Computed values

formula & system & method & remark & result \\
\hline
a-HfO2 with chemisorbed Mo(NtBu)2(NMe2) (OH: 6.7 nm⁻², bound through O, formed from Mo(NtBu)2(NMe2)2 + O-H* with HNMe2 released) & reaction Mo(NtBu)2(NMe2)* + H2 → MoH(NtBu)(NHtBu)(NMe2)*, in-plane cell area 2.39 nm², pressure of the gas 10 Pa & transition-state theory on HSE06-D3(BJ)//r2SCAN+rVV10 & not checked against measurements; one patch of a glass that a learned potential made; other bonds change too; the product can fall back, so it assumes a further step that takes 1 s; the reference surface relaxed to a lower form; with estimated vibrations & base-10 logarithm of the per-site net rate in s⁻¹ at 150 °C, assuming no competing reactions -14.3; base-10 logarithm of the per-site net rate in s⁻¹ at 250 °C, assuming no competing reactions -12.3; base-10 logarithm of the per-site net rate in s⁻¹ at 350 °C, assuming no competing reactions -12.2; base-10 logarithm of the per-site net rate in s⁻¹ at 450 °C, assuming no competing reactions -12.1 \\
pristine TiN(100) & reaction [C3H7O]* + MoCl5 → Cl* + [C3H7O]MoCl4 at a full inhibitor layer of isopropanol (bound by iPrOH → C3H7O* + ½ H2; 5.0 per nm²), in-plane cell area 1.78 nm², pressure of the gas 10 Pa & transition-state theory on optB88-vdW//r2SCAN+rVV10 & not checked against measurements; each molecule is taken to wait as the bound ion; from a constrained structure, not a true saddle; the adsorbed precursor is ionized, so this holds only at about one per cell; the final products' energy is unknown; with estimated vibrations & base-10 logarithm of the per-site net rate in s⁻¹ at 250 °C, assuming no competing reactions -18.0; base-10 logarithm of the per-site net rate in s⁻¹ at 400 °C, assuming no competing reactions -11.6; base-10 logarithm of the per-site net rate in s⁻¹ at 550 °C, assuming no competing reactions -9.0 \\
bare Cu(111) & reaction C8H17S* + H2 → OctSH + H* at a full inhibitor layer of 1-octanethiol (bound by OctSH → C8H17S* + ½ H2; 6.1 per nm²), 1.48 nm² cell, gas at 10 Pa & transition-state theory on rev-vdW-DF2//r2SCAN+rVV10 & r2SCAN+rVV10 missed its lab check on layers' densities and losses; a higher saddle may lie on the way & base-10 logarithm of the per-site net rate in s⁻¹ at 150 °C, assuming no competing reactions -14.8; base-10 logarithm of the per-site net rate in s⁻¹ at 250 °C, assuming no competing reactions -10.1; base-10 logarithm of the per-site net rate in s⁻¹ at 350 °C, assuming no competing reactions -7.0; base-10 logarithm of the per-site net rate in s⁻¹ at 450 °C, assuming no competing reactions -5.2 \\
bare W(110) & reaction Hf(NMe2)4 → C8H23HfN4* + H* (by C-H scission; Hf(NMe2)4 = tetrakis(dimethylamido)hafnium) at a full inhibitor layer of pentanenitrile (bound by BuCN → C5H8N* + ½ H2; 2.7 per nm²), less one molecule per cell,, 1.48 nm² cell, gas at 10 Pa & transition-state theory on optB88-vdW//r2SCAN+rVV10 & not checked against measurements; an unconfirmed saddle; assumes that the H is carried off; its electronic state is in doubt; other bonds change too; with estimated vibrations & base-10 logarithm of the per-site net rate in s⁻¹ at 150 °C, assuming no competing reactions 0.9; base-10 logarithm of the per-site net rate in s⁻¹ at 250 °C, assuming no competing reactions -0.6; base-10 logarithm of the per-site net rate in s⁻¹ at 350 °C, assuming no competing reactions -1.5 \\
amorphous SiO2 with 4.1 OH/nm² & reaction [C8H17O3P]H* + Hf(NMe2)4 → [C8H17O3P]Hf(NMe2)3* + HNMe2 (Hf(NMe2)4 = tetrakis(dimethylamido)hafnium) at a full inhibitor layer of octylphosphonic acid (bound by OctPO3H2 + OH* → PC8H18O3* + H2O; 4.1 per nm²), in-plane cell area 1.45 nm², pressure of the gas 10 Pa & transition-state theory on optB88-vdW//r2SCAN+rVV10 & not checked against measurements; a product has no bond to the surface, and might desorb; one patch of a glass that a learned potential made; other bonds change too; the slab has a lower form; with estimated vibrations & base-10 logarithm of the per-site net rate in s⁻¹ at 150 °C, assuming no competing reactions -16.0; base-10 logarithm of the per-site net rate in s⁻¹ at 250 °C, assuming no competing reactions -14.0; base-10 logarithm of the per-site net rate in s⁻¹ at 350 °C, assuming no competing reactions -12.6 \\